[RPBE on r²SCAN geometries] ZrC in Fm-3m, Pt migration by the vacancy mechanism, on Zr's site, paired with a vacancy of Zr, rich limits set by the pure elements or spontaneous vacancies, ignoring other compounds (remark: the same calculation in r2SCAN missed its lab check; a lower path may be missing; diffusion in real samples may be far faster): activation energy of diffusion with equilibrium vacancies (Zr-rich) = 9.45 eV, activation energy of diffusion with equilibrium vacancies (C-rich) = 8.57 eV
[r2SCAN] O vacancy near the interface of SiO₂ on 4H-SiC, polar (0001)/(000-1) faces, 3.5 Å into the amorphous SiO2 from interface 1, the Si face, (0001), of 4H-SiC against SiO2, total charge 0, reaction: Si-Si + a free H atom → Si• + H-Si, or a bridge of H (remark: one path at one site in one model; the start is hardly a minimum; the reactants have a lower arrangement; the products have a lower arrangement; only H's modes are counted; not checked against measurements): zero-point correction to the forward barrier (with hydrogen) = -0.014 eV, zero-point correction to the forward barrier (with deuterium) = -0.010 eV, zero-point correction to the reverse barrier (with hydrogen) = -0.171 eV, zero-point correction to the reverse barrier (with deuterium) = -0.121 eV, zero-point correction to the reaction energy (with hydrogen) = 0.157 eV, zero-point correction to the reaction energy (with deuterium) = 0.111 eV
[optB88-vdW//rev-vdW-DF2] Al(CH₃)₃ on the (001) face of Al/Cu-terminated η2-CuAl in the b < c < a setting (remark: the same calculation in rev-vdW-DF2 missed its lab check on binding energies): harmonic free energy of adsorption at 10 Pa (200 °C) = 0.15 eV, harmonic free energy of adsorption at 10 Pa (300 °C) = 0.44 eV, harmonic free energy of adsorption at 10 Pa (400 °C) = 0.72 eV
[RPBE] single palladium adatom at the B-type step edge, with its triangular microfacet, on iridium (111): energy at the step's foot relative to the terrace = -0.522 eV
[r2SCAN] amorphous In₂O₃, O atom (bonded to 5 In at 2.22 to 2.52 Å), defect-free quenched configuration #6 (remark: such values missed their lab check; a learned potential made the glass): quadrupole coupling C_Q of ¹⁷O = -2.85 MHz, field-gradient asymmetry η = 0.54
[HSE06] rhombohedral BaTiO₃ in No. 160, substitutional Fe impurity at the Ti site, chemical potentials referenced to the elemental phases (remark: a hybrid suits this metal reservoir poorly; not checked against measurements): formation energy with Fermi level in mid gap = 5.24 eV, most stable charge with Fermi level in mid gap = -1 e, formation energy with Fermi level at valence band top (charge +4) = 4.39 eV, formation energy with Fermi level at valence band top (charge +2) = 4.94 eV, formation energy with Fermi level at valence band top (charge +1) = 5.56 eV, formation energy with Fermi level at valence band top (charge -1) = 7.32 eV
[r²SCAN+rVV10] α-cristobalite SiO2(101) with 4.9 single silanols per nm², reaction O-Al(NMe2)2* + H2O → O-Al(NMe2)(OH)* + HNMe2 (co-reactant's ligand exchange; following O-H* + Al(NMe2)3 → O-Al(NMe2)2* + HNMe2; the grafted Al is bonded to one O and one OH of the surface), 1.63 nm² cell: lower bound on the transition state's imaginary frequency = 275 cm-1
[HSE06] ordered Hf₀.₅Zr₀.₅O₂ in No. 7, pair made of a vacancy on the O sublattice and a substitutional Si impurity at the Hf site, at an O site coordinated by 2 Hf and 1 Zr (mean distance 2.11 Å), magnetic moment 0 μB in charge state 0 and 1 μB in charge state -1, metastable configuration in charge state -1 (remark: it has rearranged away from the named sites; from an extrapolated curve; such barriers missed their lab check, and real ones can be far lower): classical capture barrier from the configuration-coordinate curves (electron capture at charge 0) = 0.02 eV, Marcus capture barrier (electron capture at charge 0) = 0.03 eV
[optB86b-vdW on r²SCAN geometries] HfC in No. 225, vacancy-assisted Ag migration, replacing hafnium, with a hafnium-site vacancy as its partner (remark: not checked against measurements): solute-vacancy binding energy (positive if they attract) = 3.04 eV
[r2SCAN] amorphous ternary oxide containing indium and zinc in a mole ratio of 1 to 2, O atom (bonded to 1 In and 3 Zn; 3.37 Å from the defect) at an O vacancy holding two H (charge 0; as two H on metals; the missing O was bonded to 2 In and 1 Zn; nearest metals Zn at 1.8 Å, In at 1.9 Å, In at 2.4 Å, In at 3.1 Å and Zn at 3.6 Å) (remark: such values missed their lab check; a learned potential made the glass): quadrupole coupling C_Q of ¹⁷O = 2.28 MHz, field-gradient asymmetry η = 0.62
[G0W0@ωB97X-D3(BJ)//ωB97X-D3(BJ)] gaseous TiCl3(dmp), name: trichloro(3-dimethylaminopropyl)titanium (remark: not checked against measurements): binding energy of occupied level 19 (counted from the highest, with levels of like energy grouped) = 22.6 eV, binding energy of occupied level 20 (counted from the highest, with levels of like energy grouped) = 23.8 eV, binding energy of occupied level 21 (counted from the highest, with levels of like energy grouped) = 23.8 eV, binding energy of occupied level 22 (counted from the highest, with levels of like energy grouped) = 24.2 eV, binding energy of occupied level 23 (counted from the highest, with levels of like energy grouped) = 25.2 eV, binding energy of occupied level 24 (counted from the highest, with levels of like energy grouped) = 29.7 eV
[PBEsol + non-self-consistent spin-orbit coupling on rescaled r²SCAN geometries] HfN in No. 225, free-standing wire, 1.02 nm across and running along [100],, 32 atoms per unit cell, composition Hf₁₆N₁₆, T = 300 K, transport along the wire axis (remark: not checked against measurements): ballistic conductance (Fermi level shifted by -0.2 eV) = 8.95 G₀, ballistic conductance (Fermi level shifted by -0.1 eV) = 9.75 G₀, ballistic conductance (Fermi level shifted by +0.1 eV) = 10.9 G₀, ballistic conductance (Fermi level shifted by +0.2 eV) = 11.1 G₀
[HSE06 on r²SCAN+rVV10 geometries] orthorhombic antipolar ZrO₂ (space group No. 61, Pbca) containing lanthanum on 3.12% and vanadium on 3.12% of its cation sites, no applied stress, one SQS realization with cell contents Zr₃₀LaVO₆₄ (remark: not checked against measurements): energy relative to the polar Pca21 phase = 7.7 meV per formula unit
[harmonic transition-state theory on optB88-vdW//rev-vdW-DF2] MoO₂Br₂* + B* → MoO₂Br* + BBr* on Mo(110) (23.2 B/nm² precoverage), lateral cell area: 1.12 nm² (remark: the same calculation in rev-vdW-DF2 missed its lab check on clean surfaces' barriers; a ligand has nearly left the adsorbed molecule; may be too fast, as any rise to the separated fragments isn't counted): log10 of the forward rate constant in s⁻¹ (200 °C, per site at unit coverages) = 4.3, log10 of the forward rate constant in s⁻¹ (300 °C, per site at unit coverages) = 5.7, log10 of the forward rate constant in s⁻¹ (400 °C, per site at unit coverages) = 6.8
[optB88-vdW//rev-vdW-DF2] reaction cyclo[CH(Si)CHCHCHCH]* → (Cp)* + Si* on Si-terminated HfSi(210) (axes b < c < a) (remark: not checked against measurements): reaction energy (each species adsorbed separately) = -0.91 eV
[r²SCAN+rVV10] a shorted capacitor of polar (Pca21) Hf0.5Zr0.5O2 (001) between N-ended TiN(111) electrodes, 8 cation planes thick, ordered alloy, rock-salt TiN strained to fit the film, abrupt single-domain model, polarization counted from cubic fluorite, with 1/2 H added for each outermost cation at its top interface, polarized toward the top interface (remark: not checked against measurements; an electrode reconstructed): out-of-plane electric field in the film (negative if it opposes the polarization) = 7.3 MV/cm